Calculated properties

When a surface F atom (bonded to Si, and to Al of the adsorbate; 0.1 Å above the adsorbate-free surface's top heavy atom) beside intact adsorbed AlCl3 on silicon (100) surface in the 2×1 reconstruction with one fluorine atom bonded to each dimer atom (θ = 0.85 nm⁻²) is calculated with r2SCAN+rVV10 (remark: at best metastable, as a reacted form is lower), the length of the F–Si bond is 1.72 Å and the F–Al bond length to the adsorbate is 1.87 Å.
When polar Pca2₁ ZrO2 containing Lu on 6.25% of cation sites together with compensating O-site vacancies on 1.56% of O sites ((111) film, -2% biaxial strain, Zr30Lu2O63 SQS cell, homogeneous polarization switching via the tetragonal phase) is calculated with LDA (remark: the same calculation in r2SCAN+rVV10 missed its lab check; probably an upper bound; real films switch at far lower fields), the Ec,int from the path's maximum slope, forward direction is 10.3 MV/cm and the ideal coercive field from the steepest point of the switching energy profile, backward is 9.3 MV/cm.
We ran RPBE//r2SCAN+rVV10 on the etch step (*O)2SiF2 + H(g) → (*O)SiHF2 + *O• (H• breaking the Si-O back bond, from the Si side) on amorphous SiO2 with 4.1 F per nm² (at a site with one Si that starts bonded to F at 1.56, F at 1.58, O at 1.60 and O at 1.61 Å, whose 1.60 Å bond breaks, 1.45 nm² cell) (remark: not checked against measurements; one patch of a glass that a learned potential made; one site of one small amorphous model; the surface is metastable, as it has a lower form) and found that its reactant adsorption energy (negative if bound) is 0.11 eV.
When the germanium-silicon pair (Ge(La)–Si(La)) in hexagonal La2O3 (q = -1, S = 1/2, approximately C1 symmetry) is calculated with r2SCAN on HSE06 geometries (remark: this charge is never the stable one), the integrated spin density summed over all Ge sites is 0.50 electrons, the integrated spin density summed over all La sites is 0.18 electrons, the integrated spin density summed over all O sites is 0.31 electrons and the integrated spin density summed over all Si sites is 0.00 electrons.
When an N atom (bonded to 2 C and Si, and to Hf of the surface) of intact adsorbed SiH3(NMe2) on hydroxylated (-111) surface of monoclinic HfO2 with 2.3 terminal and 2.3 bridging OH groups per nm² (θ = 0.76 nm⁻²) is calculated with r2SCAN ΔSCF on r2SCAN+rVV10 geometries (remark: not checked against measurements), the core-level N 1s binding-energy shift (relative to N bonded to 2 C and Si in gaseous SiH3(NMe2)) is -1.07 eV, the initial-state part of the N 1s shift (relative to N bonded to 2 C and Si in gaseous SiH3(NMe2)) is 0.52 eV and the final-state (screening) part of the N 1s shift (relative to N bonded to 2 C and Si in gaseous SiH3(NMe2)) is -1.59 eV.
When a C atom (bonded to H and 2 C) of intact adsorbed acetylacetone (enol) on bare zinc-blende ZnS(110) (θ = 0.82 nm⁻²) is calculated with r2SCAN+rVV10, the length of the C–H bond is 1.08 Å, the d_min(C–C) is 1.38 Å, the longest C–C bond is 1.42 Å and the perpendicular height above the outermost heavy atom of the adsorbate-free substrate is 3.2 Å.
When a single W adatom on the Cu_0.75Mg_0.25 top layer of Cu(111) is calculated with r2SCAN+rVV10 in VASP (remark: not checked against measurements; functionals disagree on its spin; the added element's arrangement is assumed), the Ea for hopping along the fast-diffusion direction is 0.866 eV.
When the etch step (*N)SiF3 + ClF3(g) → *N(ClF2) + SiF4(g) (ClF3 breaking the last Si-N back bond; once the site has reacted with 2 HF) on β-Si3N4(0001) terminated with 6.0 NH2/nm² and 6.0 NH/nm² (1.50 nm² surface cell) is calculated with HSE06-D3(BJ)//r2SCAN+rVV10 (remark: not checked against measurements), the energy change of reaction, separated reactants to products after desorption is -2.26 eV.
When a Hf atom (bonded to 5 O at 2.00 to 2.19 Å and 1 N at 2.17 Å; bonded to the added N; 1.5 Å into the amorphous HfO2 from the interface) at N on O's site with added H (charge 0; 0.9 Å into the amorphous In3GaZn2O8 from the interface) in a stack of a-HfO2-coated a-In3GaZn2O8 is calculated with HSE06 ΔSCF (remark: atoms' shifts narrowly missed their lab check; one small model of the interface; the frozen core made Hf's shifts 21% too large in test molecules), the change in the same atom's Hf 4f binding energy on introducing the defect is -0.05 eV.
When a Ga atom (in C2H6Ga; bonded to 2 C, and to C of the surface) of reacted GaMe3 (split into C2H6Ga (on C) and CH3 (on Si)) on bare 4H-SiC(11-20) (coverage 0.93 per nm²) is calculated with r2SCAN ΔSCF on r2SCAN+rVV10 geometries (remark: not checked against measurements; other products may be lower), the Ga 2p3/2 core-level shift with respect to Ga bound to 3 C in gaseous Ga(CH3)3 is -0.50 eV, the initial-state part of the Ga 2p3/2 shift relative to Ga bonded to 3 C in gaseous GaMe3 is 1.54 eV and the core-hole screening contribution to the Ga 2p3/2 BE shift, referenced to Ga bonded to 3 C in gaseous TMG is -2.04 eV.
We ran binary-encounter-Bethe (BEB) theory on Hartree-Fock orbitals with an ωB97M-V threshold on gaseous YCl2(NiPr2) (name: dichloro(diisopropylamido)yttrium) (remark: not checked against measurements) and found that its Maxwellian EII rate coefficient at kT_e = 2 eV is 7.1e-16 m³/s, its Maxwellian EII rate coefficient at kT_e = 3 eV is 5.4e-15 m³/s, its Maxwellian EII rate coefficient at kT_e = 5 eV is 3.5e-14 m³/s and its Maxwellian EII rate coefficient at kT_e = 10 eV is 1.9e-13 m³/s.
When the reaction Ru(EtCp)* → Ru(cyclo[C(CHCH3)CHCHCHCH])* + H* on Ru(10-11) is calculated with harmonic transition-state theory on RPBE//rev-vdW-DF2 (remark: an adsorbate's ring lies on the surface, and has nearly left its metal), the log10 of the reverse rate constant in s⁻¹ at 300 °C, per site at unit coverages is 7.4.
When an In atom (bonded to 5 O at 2.00 to 2.32 Å) in amorphous In-Ga-Zn oxide (In:Ga:Zn = 3:2:1) (defect-free, quenched sample 5) is calculated with r2SCAN with semicore states (remark: such values missed their lab check, which had only other elements; a learned potential made the glass), the ¹¹⁵In C_Q is -317 MHz.
We ran HSE06 on the N_2O≡Si• dangling bond with added Cl, near the Si2N2O/Si(001) interface (3.4 Å into the a-Si2N2O from interface 2) (remark: one site in one model; the site was built around H, so may be tight; a lower structure may be missing; not checked against measurements) and found that its Cl binding energy at fixed charge state q = 0 (free-atom reference, positive = bound) is 2.47 eV, its E_bind (isolated Cl atom reference, EF = E_VBM(Si), > 0 if bound) is 0.68 eV, its binding energy Eb with respect to a free Cl atom (EF at Si mid-gap, Eb > 0 if bound) is 1.24 eV and its dissociation energy to release a free Cl atom with the Fermi level at the CBM of Si (positive if bound) is 1.81 eV.
We ran rev-vdW-DF2//r2SCAN+rVV10 on the reaction O-H* + Ta(NMe2)5 → O-Ta(NMe2)4* + HNMe2 (first ligand exchange) on hydroxylated (010) surface of β-Ga2O3 with terminal and bridging OH densities of 5.8 and 5.8 nm⁻², respectively (1.37 nm² surface cell) (remark: not checked against measurements; other bonds change too) and found that its energy change on going from the separated reactants to the separated products is -0.59 eV, its reaction energy to the adsorbed product state, referenced to the separated reactants, before desorption is -1.09 eV and its desorption energy E_des (gaseous product) is 0.50 eV.
We ran r2SCAN on the scandium-lithium pair (Sc(Ga)–Li(i)) in wurtzite GaN (charge +1, atom: Li with 3 N at 1.90 to 1.94 Å and 6 Ga at 2.29 to 2.42 Å, part of the defect) and found that its ground-state Bader charge of Li is 0.80 e.